Computed values

Crystal & Symmetry & System & Functional & Remark & Substitution energy [eV] \\
\hline
Sc$_{4}$BiSe$_{2}$ & P2$_{1}$/m, monoclinic & Sb dopant on a Bi site (Sb$_\text{Bi}$), substitution level 1/4 & PET-OMAD-S (machine-learned potential) & - & -0.6 \\
In$_{2}$GaAlP$_{4}$ & Amm2, orthorhombic & Si dopant on a P site (Si$_\text{P}$) (next to 2 Ga and 2 In), substitution level 1/24 & DFT-PBEsol & - & 1.7 \\
Mg$_{2}$Pd$_{3}$Cu$_{3}$ & Pmmm, orthorhombic & Li dopant on a Cu site (Li$_\text{Cu}$) (next to 4 Cu, 4 Mg and 4 Pd), substitution level 1/12 & MACE-MPA-0 (machine-learned potential) & - & -0.3 \\
Cu2InFeSe4 & I-42m & Ag substituting for Cu, 1 in 8 & DFT-r2SCAN & - & 0.3 \\
AgCu$_{2}$PS$_{4}$ & Pmn2$_{1}$, orthorhombic & Ni dopant on an Ag site (Ni$_\text{Ag}$), substitution level 1/4 & r²SCAN+rVV10 & doubtful: it includes the strain energy of another functional's geometry & 0.2 \\
NbVC & P3m1, trigonal & Ge dopant on a C site (Ge$_\text{C}$) (next to 6 V), substitution level 1/12 & rev-vdW-DF2 & doubtful: it includes the strain energy of another functional's geometry & 3.8 \\
Ba$_{2}$AgIn$_{3}$Sn$_{4}$ & C222, orthorhombic & Al dopant on a Sn site (Al$_\text{Sn}$) (site 1 of 3), substitution level 1/12 & DFT-r2SCAN & doubtful: it includes the strain energy of another functional's geometry & 0.1 \\
Ga$_{3}$Al$_{5}$As$_{7}$Sb & Cm, monoclinic & Si dopant on a Ga site (Si$_\text{Ga}$) (site 2 of 3), substitution level 1/6 & DFT-HSE06 & doubtful & 1.8 \\
tribarium silicate & I4/mcm, tetragonal & Ru dopant on a Si site (Ru$_\text{Si}$), substitution level 1/4 & r²SCAN+D3(BJ)-ATM & - & 8.5 \\
Sr2Rh2Ga3 & C2/m & Pd substituting for Rh, 1 in 8 & DFT-r2SCAN & doubtful: the cells may differ in a second way, such as a distortion that only some of them made, so their differences needn't come from the stated change & -0.1 \\
rhombohedral yttrium oxychloride & - & Te dopant on a Cl site (Te$_\text{Cl}$), substitution level 1/8 & rVV10 & - & 3.9 \\
HfNi$_{2}$As$_{2}$ & P$\bar{3}$m1, trigonal & Pt dopant on a Ni site (Pt$_\text{Ni}$), substitution level 1/12 & DFT-r2SCAN & - & 0.2 \\
beta-zirconium monosilicide & Cmcm, orthorhombic & Ge dopant on a Si site (Ge$_\text{Si}$), substitution level 1/12 & optB88-vdW & doubtful: it includes the strain energy of another functional's geometry & 0.3 \\
La$_{4}$Ga$_{2}$Al & R$\bar{3}$m, rhombohedral & Tl dopant on a Ga site (Tl$_\text{Ga}$), substitution level 1/8 & BLYP & doubtful: it includes the strain energy of another functional's geometry & 0.5 \\
BaCu4P2 & C2/m & Se substituting for P, 1 in 10 & PET-MAD-S 1.6 (machine-learned potential) & - & -0.4 \\
In5Al3P7As & R3m & Sn substituting for P (site 6 of 7), 1 in 28 & DFT-r2SCAN & - & 2.0 \\